Relaxed structures from a DFT study of W on Hf's site near the interface of amorphous HfO2 on amorphous SiO2

They can include metastable forms and reference structures, such as a clean host or a free molecule. Learned potentials proposed many of the starting structures, and made any amorphous part.

A periodic cell (Hf39O150Si35W, charge -1, net moment 3 μB), relaxed in HSE06:
225
Lattice="11 0 0 0 11 0 0 0 24.3671" pbc="T T T"
O 6.984 3.704 0.049
W 3.319 10.98 0.024
Hf 8.025 7.368 0.127
Si 7.947 2.395 0.186
O 0.679 8.834 0.475
O 1.141 3.352 0.57
O 6.984 1.28 0.932
Hf 4.274 7.635 0.966
O 1.607 0.414 1.054
O 9.258 2.831 1.07
Hf 10.58 4.669 1.161
O 6.202 8.017 1.239
Hf 10.848 10.482 1.337
O 8.969 8.697 1.399
O 8.694 5.827 1.481
Hf 7.231 10.06 1.465
O 3.979 0.815 1.826
O 8.991 0.151 1.927
Hf 2.262 2.121 2.006
O 3.164 8.967 2.204
O 0.637 5.894 2.308
O 4.184 3.331 2.543
O 3.443 6.544 2.472
Hf 5.648 1.908 2.677
O 0.146 1.363 2.865
O 0.208 9.139 2.942
O 5.795 10.744 2.91
O 7.35 3.008 2.97
Hf 9.226 1.87 3.065
O 9.817 4.121 3.222
Hf 7.91 4.957 3.202
Hf 1.731 7.681 3.254
O 7.556 9.156 3.312
O 1.517 3.452 3.391
Hf 9.368 8.299 3.385
Hf 3.684 10.423 3.454
O 5.996 5.493 3.644
Hf 4.033 5.04 3.695
O 2.529 0.993 3.857
O 8.165 0.591 4.336
Hf 0.408 5.005 4.308
O 8.346 6.671 4.314
O 10.92 7.117 4.41
O 5.369 1.633 4.629
O 2.219 5.951 4.62
O 2.62 8.742 4.696
Hf 6.644 10.105 4.827
Hf 1.123 1.974 4.939
O 10 2.3 5.137
O 4.644 10.133 5.173
O 9.307 9.093 5.301
O 3.891 3.848 5.354
O 7.665 4.417 5.433
O 6.147 8.18 5.451
O 0.289 0.16 5.627
O 4.507 6.266 5.586
Hf 6.574 6.237 5.655
O 1.274 3.853 5.809
Hf 9.207 0.323 6.037
O 10.194 5.287 6.008
Hf 4.119 8.345 6.15
Hf 9.845 7.296 6.188
Hf 4.463 2.155 6.327
Hf 9.108 3.601 6.539
O 2.434 1.606 6.58
Hf 2.758 5.127 6.584
O 7.309 10.638 6.671
O 8.395 1.815 7.131
O 8.066 6.769 7.054
O 0.462 8.026 7.142
Hf 0.856 10.061 7.143
O 2.783 9.664 7.406
O 4.896 0.521 7.536
O 3.19 6.977 7.485
O 5.923 2.845 7.588
O 9.848 10.297 7.722
O 3.425 3.65 7.949
O 5.092 8.721 7.915
O 0.037 3.021 8.016
O 1.259 5.505 8.028
O 5.838 5.734 8.101
Hf 6.789 0.944 8.208
Hf 1.847 2.207 8.47
O 8.835 4.232 8.453
O 0.919 0.413 8.635
Hf 1.686 7.412 8.788
Hf 7.801 5.995 8.931
Hf 4.038 10.302 8.957
Hf 5.13 3.973 9.227
Hf 10.844 4.609 9.226
O 9.788 6.456 9.3
Hf 4.917 7.33 9.334
O 3.335 1.24 9.507
O 8.45 1.073 9.621
O 0.433 8.914 9.617
O 6.123 10.417 9.584
O 3.206 8.445 9.695
Hf 10.142 10.75 9.691
O 6.951 7.553 9.816
O 3.828 5.742 9.938
O 5.981 2.167 10.043
O 6.909 4.572 10.172
O 1.41 3.525 10.275
O 1.096 6.259 10.498
Hf 8 2.857 10.554
O 9.079 9.239 10.637
O 9.855 3.664 10.876
Hf 10.423 7.643 10.908
O 4.012 3.604 11.009
Hf 7.077 9.324 10.972
O 10.866 0.892 11.084
O 5.154 8.305 11.297
O 3.916 10.553 11.258
Hf 4.215 1.639 11.375
Hf 2.614 5.039 11.428
Hf 0.296 2.592 11.867
O 9.009 6.62 11.96
Si 4.202 9.276 12.197
O 7.35 10.842 12.172
O 2.388 1.86 12.338
O 7.875 2.385 12.419
O 0.368 7.912 12.592
O 5.45 1.534 12.894
Si 7.01 1.152 13.033
O 1.024 4.33 12.968
O 3.502 5.879 12.993
O 7.284 8.196 13
O 2.944 8.68 13.013
Si 8.422 7.06 13.368
O 5.22 9.72 13.413
Si 1.849 1.412 13.83
O 0.328 1.899 13.757
O 1.954 10.84 13.993
Si 0.076 7.612 14.134
Si 6.176 8.659 14.148
O 7.734 5.88 14.223
O 9.645 4.152 14.292
O 9.479 7.819 14.341
Si 0.244 4.556 14.414
Si 4.335 6.032 14.355
O 5.37 7.298 14.408
Si 2.321 9.342 14.367
O 7.442 0.902 14.572
O 5.089 4.611 14.601
O 0.426 6.137 14.642
O 2.793 2.144 14.896
O 1.01 8.627 14.961
Si 8.422 4.765 15.18
O 7.048 9.377 15.308
O 3.417 9.336 15.551
O 3.476 6.284 15.724
Si 7.661 10.848 15.749
O 7.23 3.821 15.777
O 0.716 3.889 15.808
Si 5.61 3.916 15.971
O 4.94 2.467 16.274
O 9.204 10.919 16.263
Si 3.392 2.011 16.384
O 9.164 5.442 16.443
O 0.298 1.458 16.849
O 3.101 0.532 16.928
Si 3.364 9.96 17.035
O 6.826 0.281 17.054
Si 0.891 2.966 17.114
O 5.062 4.829 17.212
Si 4.197 6.21 17.179
O 2.494 2.938 17.366
O 5.306 7.358 17.432
Si 10.004 0.681 17.457
O 4.767 9.84 17.739
O 2.35 9.096 17.941
Si 8.937 5.741 18.004
O 9.152 1.838 18.239
O 7.596 6.548 18.187
Si 6.172 10.378 18.199
O 3.079 6.499 18.31
O 0.16 3.488 18.47
O 7.023 9.041 18.53
O 10.164 6.606 18.564
Si 6.434 7.534 18.577
O 10.383 10.608 18.607
O 8.724 4.364 18.805
Si 2.596 7.897 19.012
Si 9.693 3.121 19.081
O 5.979 0.265 19.507
O 1.227 7.614 19.742
Si 10.687 7.276 19.93
O 5.903 7.144 20.055
O 3.656 8.406 20.132
Si 9.917 10.264 20.126
O 9.925 8.66 20.281
O 8.422 10.785 20.422
Si 7.017 0.517 20.698
O 9.663 2.881 20.693
O 7.198 2.105 20.788
O 10.917 0.019 21.146
O 10.515 6.224 21.145
Si 4.71 7.593 21.057
Si 8.334 2.87 21.636
O 3.913 6.322 21.647
O 7.771 4.335 21.985
O 6.343 10.979 22.04
O 5.357 8.538 22.207
Si 0.471 0.394 22.618
O 1.101 1.91 22.614
O 5.159 4.279 22.645
Si 10.712 6.655 22.703
O 1.094 7.561 22.659
O 2.55 4.223 22.771
Si 3.852 5.222 22.848
O 1.755 10.314 22.841
O 8.501 2.072 23.047
Si 6.086 9.742 23.017
Si 6.653 4.65 23.127
O 9.438 7.492 23.162
O 6.767 6.177 23.529
Si 1.967 2.924 23.552
Si 1.606 8.787 23.566
O 10.797 5.403 23.725
O 10.45 0.11 23.798
O 7.462 9.312 23.767
O 3.173 8.745 23.997
O 3.918 6.025 24.234
O 3.149 2.081 24.282
O 5.27 10.259 24.313

A periodic cell (Hf39O150Si35W, charge -2, net moment 2 μB), relaxed in HSE06:
225
Lattice="11 0 0 0 11 0 0 0 24.3671" pbc="T T T"
O 7.144 3.961 0.056
W 3.694 10.821 0.073
Si 8.02 2.542 0.167
O 1.253 3.389 0.527
O 0.628 8.984 0.465
O 7.058 1.427 0.896
O 9.369 2.943 0.973
Hf 10.651 4.829 1.141
O 8.855 6 1.1
Hf 4.299 7.539 1.204
O 4.887 9.653 1.303
O 6.274 6.886 1.442
O 8.755 8.764 1.442
Hf 0.044 10.607 1.534
O 2.065 0.095 1.551
O 4.274 1.049 1.605
Hf 7.371 10.351 1.604
O 9.138 0.299 1.928
Hf 2.388 2.178 1.961
Hf 7.414 5.314 2.409
O 0.609 6.016 2.402
O 4.149 3.349 2.466
O 3.317 6.443 2.536
O 2.96 8.768 2.588
O 0.302 1.508 2.758
Hf 5.743 2.112 2.821
O 7.387 3.253 2.804
O 5.977 0.084 3.014
Hf 9.345 2.166 3.04
O 9.763 4.321 3.004
O 0.058 9.077 2.996
Hf 3.754 10.522 3.006
O 1.714 3.606 3.392
Hf 9.234 8.225 3.411
O 7.519 9.317 3.415
Hf 1.567 7.626 3.489
O 5.758 5.259 3.628
Hf 3.722 4.911 3.728
O 2.783 1.179 3.81
O 7.998 6.553 3.882
O 8.375 0.855 4.318
Hf 0.204 4.909 4.402
O 10.633 7.001 4.527
O 5.544 1.751 4.786
O 2.035 5.934 4.752
O 4.415 10.006 4.842
Hf 1.279 2.045 4.916
O 10.207 2.8 4.917
Hf 6.431 10.172 4.868
O 2.063 8.666 5.2
O 9.306 8.989 5.327
O 3.859 3.831 5.432
Hf 6.499 6.193 5.374
O 6.045 8.224 5.383
O 0.282 0.289 5.506
O 4.416 6.287 5.566
O 1.293 3.846 5.882
O 7.386 4.425 5.863
Hf 9.245 0.109 5.956
O 10.102 5.274 6.182
Hf 4.042 8.336 6.156
Hf 4.503 2.18 6.409
Hf 9.847 7.287 6.435
Hf 8.982 3.565 6.53
O 2.491 1.59 6.567
O 7.338 10.547 6.621
Hf 2.735 5.125 6.672
Hf 1.078 9.859 6.735
O 8.548 1.668 7.032
O 7.928 6.805 6.963
O 0.519 7.948 7.318
O 2.941 9.775 7.314
O 4.992 0.452 7.433
O 3.17 6.989 7.564
O 10.008 10.098 7.593
O 6.021 2.741 7.7
O 5.1 8.655 7.887
O 3.46 3.603 7.99
O 0.048 2.918 8.078
O 1.266 5.447 8.107
Hf 6.899 0.853 8.163
O 5.625 5.647 8.321
O 1.067 0.199 8.427
Hf 1.813 2.067 8.467
O 8.803 4.133 8.474
Hf 7.685 5.912 8.811
Hf 4.077 10.338 8.928
Hf 1.736 7.308 9.001
Hf 5.163 3.827 9.249
Hf 10.801 4.545 9.209
O 9.672 6.437 9.174
Hf 4.843 7.328 9.339
O 3.413 1.259 9.507
O 6.168 10.363 9.514
Hf 10.347 10.555 9.532
O 8.478 1.008 9.557
O 3.193 8.608 9.662
O 6.914 7.461 9.807
O 0.456 8.793 9.8
O 3.384 6.055 10.048
O 5.99 2.076 10.153
O 6.933 4.473 10.163
O 1.412 3.47 10.291
Hf 8.027 2.765 10.522
O 9.054 9.188 10.535
O 0.84 6.105 10.572
O 0.03 0.871 10.82
O 9.853 3.605 10.879
Hf 10.281 7.522 10.903
Hf 7.085 9.273 10.91
O 4.025 3.674 10.992
O 5.144 8.311 11.295
O 3.985 10.603 11.296
Hf 4.261 1.664 11.417
Hf 2.496 4.988 11.464
Hf 0.287 2.502 11.802
O 8.919 6.537 12.029
Si 4.21 9.292 12.197
O 7.282 10.76 12.163
O 2.41 1.871 12.347
O 7.965 2.26 12.4
O 0.275 7.887 12.564
Si 7.039 1.087 13.032
O 5.493 1.552 12.951
O 0.943 4.255 12.968
O 3.413 5.819 13.041
O 7.243 8.165 13.035
O 2.927 8.668 12.966
Si 8.365 7.03 13.428
O 5.178 9.7 13.465
O 0.291 1.768 13.684
Si 1.837 1.383 13.808
O 2.014 10.821 13.999
Si 0.034 7.593 14.108
Si 6.13 8.623 14.172
O 9.579 4.118 14.311
O 7.679 5.875 14.32
Si 2.325 9.304 14.339
Si 0.177 4.531 14.394
Si 4.279 5.991 14.368
O 5.309 7.262 14.415
O 9.442 7.8 14.375
O 7.506 0.807 14.567
O 5.056 4.582 14.621
O 0.375 6.11 14.613
O 2.728 2.155 14.896
O 0.999 8.6 14.915
Si 8.378 4.728 15.223
O 7.002 9.32 15.354
O 3.41 9.271 15.54
O 3.425 6.236 15.743
O 7.189 3.777 15.815
O 0.677 3.861 15.778
Si 7.648 10.782 15.779
Si 5.569 3.885 15.99
O 4.888 2.439 16.287
Si 3.339 1.984 16.372
O 9.177 10.81 16.365
O 9.151 5.376 16.484
O 0.248 1.441 16.816
O 3.049 0.491 16.878
Si 3.344 9.925 17.009
O 6.786 0.273 17.053
Si 0.846 2.945 17.084
O 5.03 4.804 17.233
Si 4.151 6.176 17.19
O 2.442 2.899 17.368
O 5.233 7.353 17.435
Si 9.992 0.658 17.489
O 4.724 9.86 17.769
O 2.321 9.055 17.897
Si 8.873 5.712 18.027
O 7.513 6.5 18.146
O 9.102 1.829 18.205
Si 6.15 10.365 18.207
O 3.03 6.45 18.32
O 0.108 3.483 18.43
O 7.005 9.018 18.483
O 10.071 6.6 18.603
Si 6.386 7.524 18.557
O 10.484 10.713 18.712
O 8.668 4.343 18.843
Si 2.556 7.87 18.982
Si 9.654 3.1 19.054
O 5.993 0.202 19.554
O 1.172 7.617 19.687
Si 10.64 7.303 19.93
O 5.874 7.171 20.044
O 3.603 8.392 20.097
Si 9.963 10.3 20.199
O 9.893 8.697 20.256
O 8.477 10.855 20.43
Si 7.042 0.517 20.725
O 9.669 2.833 20.66
O 7.183 2.116 20.754
Si 4.68 7.635 21.045
O 10.514 6.318 21.195
O 10.934 10.918 21.341
Si 8.33 2.88 21.585
O 3.927 6.339 21.646
O 7.801 4.361 21.889
O 6.474 0.005 22.111
O 5.274 8.651 22.138
O 1.11 2.038 22.44
O 1.124 7.789 22.61
Si 0.609 0.503 22.691
O 5.229 4.349 22.715
Si 10.766 6.844 22.718
O 2.671 4.204 22.772
Si 3.901 5.279 22.876
O 8.485 2.14 23.021
Si 6.742 4.796 23.037
O 1.937 10.463 22.967
Si 5.664 9.97 23.057
O 6.862 6.361 23.191
O 9.488 7.711 23.152
Si 2.002 2.918 23.485
Si 1.643 8.912 23.632
O 10.986 5.614 23.718
O 10.779 0.412 24.037
O 3.023 1.823 24.127
O 3.186 8.777 24.141
O 6.917 9.403 24.079
O 3.895 6.114 24.24
Hf 7.965 7.545 24.355

A periodic cell (Hf39O150Si35W, charge -3, net moment 1 μB), relaxed in HSE06:
225
Lattice="11 0 0 0 11 0 0 0 24.3671" pbc="T T T"
O 7.151 3.953 0.033
W 3.76 10.809 0.115
Si 8.027 2.534 0.154
O 1.246 3.403 0.529
O 0.623 9.004 0.468
O 7.075 1.422 0.882
O 9.375 2.942 0.96
Hf 10.657 4.823 1.141
O 8.867 5.988 1.094
Hf 4.312 7.547 1.216
O 6.289 6.822 1.423
O 5.064 9.53 1.447
O 2.046 0.154 1.544
O 8.711 8.737 1.46
Hf 0.043 10.629 1.532
O 4.326 1.074 1.606
Hf 7.316 10.329 1.59
O 9.135 0.285 1.947
Hf 2.417 2.193 1.944
Hf 7.413 5.321 2.396
O 0.629 6.012 2.399
O 4.159 3.373 2.46
O 2.863 8.772 2.507
O 3.361 6.474 2.59
O 0.302 1.522 2.791
Hf 5.75 2.126 2.834
O 7.395 3.262 2.794
Hf 3.718 10.505 2.883
O 6.03 0.138 3.026
Hf 9.345 2.161 3.03
O 9.778 4.319 2.999
O 0.037 9.078 2.996
O 1.729 3.624 3.394
Hf 9.218 8.237 3.412
Hf 1.547 7.627 3.476
O 7.525 9.34 3.452
O 5.765 5.246 3.649
Hf 3.719 4.908 3.733
O 2.81 1.203 3.807
O 7.99 6.559 3.883
O 8.398 0.896 4.338
Hf 0.208 4.895 4.403
O 10.617 6.984 4.519
O 5.564 1.748 4.813
O 2.027 5.932 4.768
O 4.387 9.956 4.769
Hf 1.288 2.034 4.885
O 10.214 2.824 4.918
Hf 6.383 10.193 4.854
O 2.041 8.655 5.202
O 9.34 8.99 5.344
O 3.879 3.842 5.449
Hf 6.495 6.199 5.366
O 6.042 8.224 5.395
O 0.282 0.292 5.51
O 4.409 6.294 5.573
Hf 9.239 0.094 5.943
O 1.309 3.827 5.89
O 7.388 4.435 5.891
Hf 4.035 8.339 6.129
O 10.115 5.264 6.201
Hf 4.5 2.177 6.404
Hf 9.854 7.276 6.425
Hf 8.986 3.555 6.523
O 2.496 1.577 6.564
O 7.332 10.541 6.606
Hf 2.732 5.129 6.666
Hf 1.072 9.854 6.724
O 8.55 1.66 7.038
O 7.937 6.811 6.966
O 0.511 7.947 7.333
O 2.936 9.776 7.299
O 4.994 0.438 7.417
O 3.17 6.99 7.574
O 10.011 10.113 7.605
O 6.016 2.728 7.714
O 5.091 8.66 7.88
O 3.453 3.602 7.999
Hf 6.905 0.84 8.143
O 0.046 2.908 8.095
O 1.264 5.444 8.117
O 5.616 5.641 8.321
O 1.081 0.192 8.443
Hf 1.819 2.066 8.443
O 8.802 4.123 8.48
Hf 7.681 5.903 8.796
Hf 4.067 10.338 8.909
Hf 1.732 7.306 9.001
Hf 5.155 3.82 9.249
Hf 10.797 4.541 9.21
O 9.661 6.425 9.195
Hf 4.837 7.328 9.32
O 3.419 1.264 9.502
O 6.162 10.362 9.508
Hf 10.353 10.55 9.534
O 8.466 1.002 9.559
O 3.188 8.613 9.66
O 6.909 7.456 9.797
O 0.453 8.789 9.815
O 3.38 6.061 10.058
O 5.982 2.079 10.174
O 6.928 4.47 10.16
O 1.408 3.474 10.302
Hf 8.022 2.762 10.511
O 9.049 9.182 10.535
O 0.836 6.105 10.579
O 0.011 0.864 10.842
O 9.846 3.606 10.887
Hf 10.273 7.516 10.904
Hf 7.077 9.271 10.894
O 4.019 3.676 10.998
O 5.141 8.31 11.292
O 3.979 10.605 11.297
Hf 4.261 1.664 11.411
Hf 2.492 4.99 11.462
Hf 0.282 2.504 11.799
O 8.92 6.53 12.045
Si 4.205 9.291 12.189
O 7.27 10.748 12.165
O 2.405 1.87 12.347
O 7.96 2.252 12.394
O 0.266 7.888 12.57
Si 7.033 1.082 13.026
O 5.486 1.547 12.956
O 0.937 4.259 12.973
O 7.236 8.16 13.039
O 2.917 8.67 12.957
O 3.407 5.817 13.052
Si 8.36 7.032 13.437
O 5.166 9.696 13.465
O 0.289 1.781 13.692
Si 1.832 1.386 13.805
O 1.994 10.821 13.997
Si 0.025 7.593 14.111
Si 6.123 8.624 14.171
O 9.575 4.117 14.324
O 7.675 5.878 14.333
Si 2.314 9.305 14.33
Si 0.173 4.53 14.396
Si 4.275 5.99 14.375
O 5.304 7.263 14.423
O 9.435 7.805 14.384
O 7.502 0.807 14.564
O 5.058 4.582 14.63
O 0.364 6.111 14.621
O 2.732 2.148 14.895
O 0.995 8.597 14.917
Si 8.378 4.734 15.235
O 6.996 9.323 15.353
O 3.403 9.273 15.527
O 7.189 3.782 15.83
O 0.681 3.864 15.779
O 3.424 6.231 15.752
Si 7.649 10.783 15.776
Si 5.568 3.884 15.998
O 4.89 2.435 16.288
Si 3.341 1.979 16.371
O 9.183 10.81 16.35
O 9.154 5.388 16.491
O 0.254 1.44 16.808
O 3.048 0.488 16.879
Si 3.346 9.921 16.998
O 6.803 0.272 17.06
Si 0.848 2.944 17.081
O 5.024 4.796 17.242
Si 4.147 6.171 17.201
O 2.445 2.898 17.365
O 5.232 7.343 17.447
Si 9.995 0.657 17.479
O 4.739 9.855 17.73
O 2.332 9.049 17.89
Si 8.877 5.719 18.036
O 9.106 1.833 18.184
O 7.514 6.503 18.152
Si 6.152 10.364 18.207
O 3.022 6.444 18.325
O 0.11 3.481 18.426
O 7.001 9.014 18.487
O 10.073 6.604 18.619
Si 6.383 7.521 18.572
O 10.487 10.713 18.7
O 8.669 4.342 18.835
Si 9.654 3.097 19.047
Si 2.563 7.872 18.987
O 5.967 0.2 19.549
O 1.175 7.635 19.685
Si 10.646 7.315 19.943
O 5.876 7.165 20.056
O 3.618 8.394 20.086
Si 9.952 10.313 20.191
O 9.896 8.708 20.256
O 8.454 10.85 20.368
O 9.665 2.829 20.647
Si 7.027 0.509 20.718
O 7.181 2.109 20.733
Si 4.685 7.646 21.062
O 10.534 6.332 21.206
O 10.891 10.96 21.333
Si 8.324 2.872 21.573
O 3.921 6.351 21.651
O 7.788 4.352 21.863
O 5.274 8.666 22.139
O 6.495 10.994 22.107
O 1.117 2.035 22.448
O 1.158 7.777 22.645
Si 0.603 0.499 22.693
O 5.223 4.358 22.706
Si 10.791 6.851 22.736
O 2.659 4.217 22.765
Si 3.892 5.285 22.882
O 1.893 10.44 22.924
O 8.492 2.137 23.004
Si 6.74 4.793 23.023
Si 5.65 9.996 23.083
O 6.875 6.357 23.163
O 9.51 7.716 23.16
Si 2.007 2.923 23.491
O 10.992 5.604 23.715
Si 1.66 8.935 23.65
O 10.762 0.426 24.037
O 6.95 9.387 24.046
O 3.036 1.865 24.155
O 3.892 6.112 24.248
O 3.203 8.796 24.177
Hf 7.966 7.542 24.341

A periodic cell (Hf39O150Si35W, charge -3, net moment 1 μB), relaxed in HSE06:
225
Lattice="11 0 0 0 11 0 0 0 24.3671" pbc="T T T"
O 7.111 3.918 0.008
Si 8.001 2.512 0.151
O 1.197 3.417 0.538
O 0.607 9.014 0.467
O 7.058 1.396 0.893
O 9.349 2.933 0.951
Hf 10.633 4.832 1.147
O 8.851 5.956 1.069
Hf 4.306 7.56 1.249
O 2.033 0.218 1.358
O 6.28 6.686 1.369
O 8.603 8.665 1.523
Hf 0.031 10.644 1.523
O 4.327 1.027 1.552
Hf 7.278 10.274 1.663
Hf 2.432 2.21 1.946
O 5.284 9.232 1.853
O 9.13 0.257 1.961
Hf 7.409 5.311 2.398
O 0.629 6.009 2.403
O 4.161 3.38 2.452
O 2.79 8.837 2.468
O 3.361 6.525 2.646
O 0.31 1.503 2.774
Hf 5.747 2.132 2.794
O 7.387 3.256 2.78
Hf 3.827 10.459 2.841
Hf 9.352 2.161 3.022
O 9.77 4.318 3.003
O 0.021 9.082 2.986
O 6.029 0.163 3.065
O 1.741 3.613 3.395
Hf 1.542 7.635 3.475
Hf 9.228 8.244 3.462
O 7.635 9.452 3.599
O 2.801 1.154 3.737
Hf 3.729 4.914 3.742
O 5.765 5.242 3.665
O 7.974 6.58 3.881
O 8.42 0.974 4.367
Hf 0.218 4.879 4.407
O 10.623 6.968 4.533
O 5.556 1.773 4.798
O 2.029 5.92 4.774
O 4.346 9.971 4.761
Hf 1.31 2.018 4.872
O 10.252 2.835 4.906
Hf 6.344 10.22 4.906
O 2.03 8.632 5.211
O 3.884 3.843 5.444
Hf 6.5 6.21 5.367
O 6.019 8.242 5.394
O 9.434 8.976 5.412
O 0.292 0.295 5.506
O 4.411 6.291 5.58
Hf 9.245 0.081 5.932
O 1.33 3.808 5.895
O 7.395 4.44 5.884
Hf 4.018 8.334 6.124
O 10.131 5.239 6.21
Hf 4.522 2.186 6.404
O 2.523 1.568 6.546
Hf 8.986 3.541 6.508
Hf 9.881 7.246 6.46
O 7.356 10.527 6.619
Hf 2.738 5.129 6.665
Hf 1.067 9.855 6.727
O 8.565 1.65 7.046
O 7.942 6.813 6.959
O 2.94 9.781 7.282
O 5.023 0.426 7.381
O 0.523 7.957 7.364
O 3.177 6.991 7.582
O 10.034 10.166 7.627
O 6.034 2.724 7.722
O 5.092 8.666 7.872
O 3.467 3.607 7.993
Hf 6.927 0.842 8.149
O 0.056 2.895 8.099
O 1.268 5.447 8.113
O 5.619 5.642 8.321
Hf 1.837 2.07 8.424
O 1.121 0.189 8.462
O 8.807 4.124 8.465
Hf 7.683 5.903 8.788
Hf 4.07 10.345 8.887
Hf 1.741 7.307 9.015
Hf 10.801 4.536 9.196
O 9.669 6.435 9.164
Hf 5.165 3.819 9.251
Hf 4.84 7.336 9.312
O 3.453 1.284 9.479
O 6.165 10.369 9.504
O 8.47 1.009 9.573
Hf 10.376 10.551 9.553
O 3.194 8.628 9.652
O 6.914 7.462 9.788
O 0.463 8.79 9.838
O 3.376 6.08 10.068
O 5.991 2.087 10.184
O 6.936 4.476 10.157
O 1.414 3.477 10.3
Hf 8.026 2.766 10.519
O 9.052 9.184 10.534
O 0.829 6.098 10.573
O 0.012 0.869 10.862
O 9.849 3.618 10.882
Hf 10.267 7.509 10.896
Hf 7.079 9.276 10.89
O 4.023 3.686 10.994
O 5.142 8.318 11.282
O 3.974 10.615 11.286
Hf 4.262 1.669 11.405
Hf 2.491 4.994 11.462
Hf 0.285 2.518 11.799
O 8.903 6.532 12.032
Si 4.199 9.297 12.174
O 7.268 10.752 12.166
O 2.408 1.884 12.345
O 7.961 2.257 12.402
O 0.263 7.861 12.564
O 2.907 8.677 12.937
Si 7.028 1.087 13.025
O 5.482 1.552 12.952
O 0.935 4.27 12.98
O 7.227 8.162 13.035
O 3.404 5.818 13.054
Si 8.349 7.031 13.427
O 5.155 9.698 13.456
O 0.291 1.794 13.693
Si 1.833 1.396 13.801
O 1.996 10.83 13.985
Si 0.018 7.588 14.108
Si 6.112 8.628 14.165
O 9.572 4.123 14.334
O 7.667 5.876 14.325
Si 2.305 9.31 14.311
Si 0.171 4.534 14.406
Si 4.271 5.991 14.377
O 5.297 7.266 14.422
O 9.427 7.801 14.373
O 7.485 0.815 14.568
O 5.055 4.584 14.634
O 0.362 6.114 14.639
O 2.731 2.155 14.895
O 0.981 8.61 14.898
Si 8.372 4.742 15.238
O 6.98 9.33 15.348
O 3.39 9.269 15.511
O 7.186 3.789 15.837
O 0.676 3.865 15.791
O 3.419 6.231 15.754
Si 7.633 10.787 15.775
Si 5.563 3.884 16.001
O 4.887 2.433 16.289
O 9.171 10.81 16.337
Si 3.337 1.978 16.37
O 9.142 5.408 16.493
O 0.247 1.436 16.803
O 3.045 0.484 16.87
Si 3.336 9.915 16.982
O 6.795 0.276 17.067
Si 0.843 2.937 17.087
O 5.012 4.79 17.247
Si 4.141 6.167 17.203
O 2.44 2.889 17.37
O 5.231 7.333 17.447
Si 9.984 0.653 17.466
O 4.733 9.84 17.705
O 2.317 9.048 17.874
Si 8.872 5.718 18.044
O 9.096 1.826 18.178
O 7.507 6.494 18.18
Si 6.138 10.354 18.2
O 3.015 6.449 18.325
O 0.105 3.464 18.437
O 7.001 9.011 18.467
O 10.068 6.597 18.636
Si 6.379 7.522 18.573
O 10.47 10.7 18.682
O 8.665 4.333 18.826
Si 9.642 3.086 19.047
Si 2.55 7.878 18.978
O 5.932 0.16 19.559
O 1.169 7.637 19.689
Si 10.64 7.317 19.956
O 5.868 7.196 20.062
O 3.607 8.418 20.068
Si 9.933 10.315 20.174
O 9.895 8.713 20.265
O 8.428 10.83 20.348
O 9.632 2.815 20.647
Si 7.002 0.478 20.718
O 7.147 2.076 20.727
Si 4.66 7.662 21.051
O 10.523 6.351 21.229
O 10.863 0.001 21.301
Si 8.284 2.849 21.568
O 3.893 6.366 21.621
O 7.723 4.321 21.841
O 6.495 10.96 22.119
O 5.221 8.668 22.155
O 1.117 2.035 22.489
Si 0.551 0.508 22.68
O 2.57 4.302 22.73
O 5.157 4.369 22.714
O 1.161 7.774 22.673
Si 10.777 6.866 22.763
Si 3.844 5.326 22.872
O 1.851 10.438 22.882
O 8.464 2.115 22.997
Si 6.69 4.774 23.012
O 6.859 6.34 23.119
Si 5.612 9.988 23.09
O 9.488 7.718 23.2
Si 1.958 3.017 23.489
O 10.985 5.608 23.722
Si 1.672 8.931 23.676
O 10.7 0.402 24.009
O 6.842 9.362 24.098
W 3.548 0.059 24.227
O 3.112 2.086 24.157
O 3.839 6.155 24.231
O 3.215 8.888 24.224
Hf 7.912 7.498 24.352
